DFT results

ωB97X-D3(BJ) run on transition state of the gas-phase protolysis SiH(N(CH3)2)(OH)2 + H2O → Si(N(CH3)2)(OH)3 + H2, singlet reaction channel finished: magnitude of the imaginary wavenumber = 1126 1/cm, length of the additional Si-H bond between the two reactants = 1.91 Å, Si-H Mayer bond order (extra bond between the reactants) = 0.15, total Hirshfeld charge of the reactant 1 fragment = -0.12 e
RPBE run on isolated Pt adatom on Rh(111), unreacted adsorbed state (remark: the same calculation in r2SCAN+rVV10 missed its lab check) finished: binding energy relative to the free atom (positive = bound) = 4.05 eV